According to r2SCAN, an In atom (neighbours O at 2.09, 2.10, 2.12, 2.14 and 2.18 Å; nearest metal Zn at 2.94 Å; 5.31 Å from the defect) at an O vacancy holding one H (charge 0; as H on metal; the missing O was bonded to 3 In and 1 Zn; nearest metals In at 1.8 Å, Zn at 2.2 Å, In at 2.5 Å, In at 2.7 Å and In at 2.8 Å) in low-density non-crystalline InGaZnO4 (mass density 5.53 g/cm³) (remark: a learned potential made the glass; it may ionize in a larger cell; this form is never the stable one in HSE06) has a net s spin on the atom (in its PAW sphere) of 0.005 electrons, a net p spin on the atom (in its PAW sphere) of 0.003 electrons and a net d spin on the atom (in its PAW sphere) of 0.001 electrons.